According to optB88-vdW//rev-vdW-DF2, SiHOCH(CH3)2* → CH3CH(CH3)O* + SiH* on the Si-terminated C49-TiSi2(021) surface (a < c < b) (remark: not checked against measurements; the surface itself rearranges) has an energy of reaction with all species adsorbed separately of -0.72 eV.
According to DFT (r2SCAN), the complex formed by a carbon-on-silicon antisite and a native carbon interstitial in 4H-SiC in #186 (4H polytype, charge +1, Cs symmetry, local vibrational mode: the 3rd highest of 7) has a mode frequency (harmonic) of 1066 1/cm and a wavenumber ν̃ in the harmonic approximation with both defect C atoms labelled with C-13 instead of C-12 of 1043 1/cm.
According to RPBE-D3//r2SCAN+rVV10, ZnEt2 adsorbed on bare β-Si3N4(0001) (adsorbed without dissociation, 0.67/nm²) (remark: not checked against measurements; the surface is metastable, as it has a lower form; at best metastable, as a reacted form is lower in r2SCAN+rVV10) has an adsorption energy (negative if bound) of -0.57 eV.
At the ωB97M-V/SMD//B3LYP-D4 with no outer waters level, the aqueous species CoCl4(H2O)2⁻ (singlet state, octahedral geometry) (remark: a closed shell was kept, though an open one is lower; a structure keeps a stray imaginary mode) shows a highest occupied MO energy of -9.349 eV, a LUMO energy (may be a diffuse state) of -0.664 eV, an implicit-solvent free energy of solvation of -253.9 kJ/mol and a magnitude of the dipole moment with the center of mass as origin of 8.43 D.
At the r2SCAN+rVV10 in VASP level, AlMe2Cl adsorbed on GaN(0001), with OH on three in four of the top Ga atoms and H2O on the rest (adsorbed without dissociation, 0.95/nm²) (remark: not checked against measurements; the slab has an unscreened polarization field; the surface is metastable, as it has a lower form) shows an adsorption energy relative to ½ [AlMe2Cl]2 of -1.06 eV.
At the r2SCAN+rVV10 level, the band of the Si-I stretch of I bonded to Si (mixed with the skeletal bend at SiH2 bonded to I and O; one mode per cell) at the reacting site after the step O-H* + SiH2I2 → O-SiH2I* + HI on amorphous SiO2 with 4.1 OH per nm² (1.5 nm² cell) (remark: one small patch, and a learned potential made the glass; the product may have lower forms; less sure, as it couples to atoms that were held) shows a portion of the band attributable to the stated motion of 59 %.
According to scalar-relativistic r2SCAN, a single gas-phase pair of neutral B and S atoms (lowest-energy electronic state found) has an energy of the highest occupied orbital at an internuclear distance of 0.7 Å of -2.13 eV, an energy of the highest occupied orbital at an internuclear distance of 0.8 Å of -3.56 eV, an energy of the highest occupied orbital at an internuclear distance of 0.9 Å of -5.00 eV, an energy of the highest occupied orbital at an internuclear distance of 1 Å of -5.91 eV, an energy of the highest occupied orbital at an internuclear distance of 1.1 Å of -6.42 eV and an energy of the highest occupied orbital at an internuclear distance of 1.2 Å of -6.79 eV.
At the r2SCAN+rVV10 level, the ligand transfer F* + BCl3 → Cl* + BFCl2, which hands Cl to a top In atom (originally bonded to 3 O and 3 F) on fluorinated bixbyite In2O3(111), with 3.4 F per nm² (1.78 nm² cell) shows a zero-point energy contribution to the activation energy from the adsorbed state of -0.01 eV, a zero-point correction to the apparent activation barrier, measured from the separated reactants of 0.03 eV, a ΔZPE of adsorption before reaction of 0.05 eV and a difference in zero-point vibrational energy between the separated products and the separated reactants of 0.03 eV.